Computed values

hydroxylated m-ZrO2(-111) slab with 4.5 bridge-bonded OH per nm² of surface, surface Zr atom (bonded to 7 O, and to O of the adsorbate; 1.2 Å below the adsorbate-free surface's top heavy atom) beside intact adsorbed RuCpEt(CO)2, surface coverage 0.75 nm⁻² / r2SCAN ΔSCF on r2SCAN+rVV10 geometries (remark: its lab check passed, but had no case like this; less sure for a transition metal in a compound) / Zr 3d5/2 binding energy shift relative to the substrate peak 0.50 eV / ΔBE_initial(Zr 3d5/2) vs. substrate peak 0.50 eV / screening component of the substrate-referenced zirconium 3d5/2 binding-energy shift 0.00 eV
monoclinic HfO2(010) with platinum(111) top and bottom electrodes, O vacancy (4.1 Å into the monoclinic HfO2(010) from the electrode's outer plane; nearest its centre are O at 0.5 Å, Hf at 1.9 Å and Hf at 2.2 Å) in a stack / PBEsol on r2SCAN geometries (remark: atoms' shifts narrowly missed their lab check; one small model of the interface; atoms move off their sites; the defect has rebonded away from its first site) / defect-induced initial-state O 1s binding-energy shift for one atom 2.6 Å from the defect center (higher-valued of 2 site types at that distance) 0.19 eV / defect-induced initial-state ΔEB(O 1s) for one atom at a distance of 2.7 Å from the defect center 0.14 eV / defect-induced initial-state O 1s binding-energy shift averaged over 2 atoms 2.8 Å from the defect center 0.08 eV / defect-induced initial-state ΔEB(O 1s) for one atom at a distance of 3.0 Å from the defect center 0.08 eV / defect-induced initial-state ΔEB(O 1s) for one atom at a distance of 3.3 Å from the defect center 0.02 eV / defect-induced initial-state ΔEB(Hf 4f) for one atom at a distance of 3.3 Å from the defect center 0.07 eV
Si0.5Ge0.5(100)-(2×1), with one Cl on each dimer atom, surface Ge atom (bonded to Cl and 2 Si, and to O of the adsorbate; 2.1 Å below the adsorbate-free surface's top heavy atom) beside reacted RuO4 (split into O2Ru (on Ge and Si), O (on Ge and Si) and O (on Si)), coverage 0.82 per nm² / PBEsol ΔSCF on r2SCAN+rVV10 geometries (remark: its lab check passed, but had no case like this; one random arrangement of the alloy; a 3p hole stands in for the 3d one; other products may be lower) / Ge 3d5/2 binding energy (referenced to the vacuum level of the adsorbate-free surface, calibrated to one measured line) 36.05 eV / Ge 3d5/2 binding energy shift relative to the substrate peak 1.09 eV
magnesium aluminate spinel, yttrium on the aluminum site (YAl) / DD-RSH-CAM / zero-phonon line energy E_ZPL for capture of an electron by the defect with charge +1 7.77 eV / relaxation energy for electron capture in charge state +1 1.52 eV / mean phonon energy Eph for capture of an electron by the +1 charge state 72 meV / lower-bound Huang-Rhys factor for capture of an electron by the defect with charge +1 21.1 / classical NMP barrier (e⁻ capture, initial charge state +1) 6.39 eV / emission peak energy for radiative electron capture in charge state +1 6.24 eV
m-HfO2(001)/a-SiO2 heterostructure, Si atom (bonded to 1 H at 1.48 Å and 4 O at 1.67 to 1.76 Å; bonded to the added H; 4.7 Å into the amorphous SiO2 from the interface) at interstitial H (charge -1; 4.7 Å into the amorphous SiO2 from the interface) in a stack / DFT-HSE06 (remark: one small model of the interface) / IAO partial charge on Si in the ground state 1.54 e
hexagonal molybdenum monocarbide (MoC) (P-6m2, no. 187), indium on the molybdenum site (InMo) / DFT-r2SCAN / Bader charge on In 1.10 e / μ(In) 0 μ_B / relaxation volume ΔV_rel 5.2 Å^3 / closest In-C contact 2.36 Å / closest In-Mo contact 2.79 Å
3C-silicon carbide (F-43m, no. 216), tungsten on the carbon site (WC), q = +4, W displaced from the lattice site on relaxation, similar to a vacancy–interstitial complex / r2SCAN + T-matrix (remark: not checked against measurements; the defect's scattering is probably a little low; a charged defect's resonance can depend on the cell's size) / lowest resonance frequency of phonon scattering from scattering phase shifts, sharp and broad resonances alike 2.8 THz
tetragonal SrTiO3 (I4/mcm), Co on Ti's site, net spin 4 μB at charge -1 and 3 μB at charge -2 / DD-r2SCAN (remark: depends on the cell's size; may include a distortion of the host itself; such values missed their lab check) / relaxation energy in charge state -1, from the equilibrium geometry of charge state -2 0.92 eV / HR factor, q = -1, starting at the q = -2 geometry 18 / ħΩ (charge -1, -1/-2 configuration coordinate) 40 meV / relaxation energy in charge state -2, from the equilibrium geometry of charge state -1 1.00 eV / HR factor, q = -2, starting at the q = -1 geometry 19 / ħΩ (charge -2, -1/-2 configuration coordinate) 44 meV